alpha-cristobalite SiO₂ (101) surface, single silanol coverage 4.9 /nm², reaction O-Ni(C5H5)* + H2O + H2O → O-Ni(OH)* + CpH + H2O (co-reactant's ligand exchange; following O-H* + NiCp2 → O-Ni(C5H5)* + CpH; the grafted Ni is bonded to one O of the surface), 1.63 nm² cell / r2SCAN+rVV10 / Ni-C distance at the transition state (a bond that the reaction breaks, longest of 5): 2.26 Å / lower bound on the transition state's imaginary frequency: 1118 cm-1